one Ti adatom on the Cu(110) surface biaxially compressed by 3% was studied in r2SCAN+rVV10, where its nearest-neighbor Cu distance at the saddle point of the minimum-barrier hop equals 2.39 Å, its height above the topmost atom of the clean surface at the saddle point of the lowest-barrier hop equals 1.28 Å, its Bader charge at the transition state for the most favourable hop equals 1.06 e and its abs(μ_spin) on the adatom (Hirshfeld, easiest-hop saddle) equals 1.52 μB.